| formula | system | theory | specific surface energy [J m-2] |
|---|---|---|---|
| bandylite (Cu[B(OH)₄]Cl) | (1 0 2)-oriented surface, top layer half a layer of H, then O (out of OH), half a layer of Cu₂O₂H₂Cl₂, H (out of OH), BO, O, half a layer of H and 2 H | DFT-r2SCAN | 0.3 |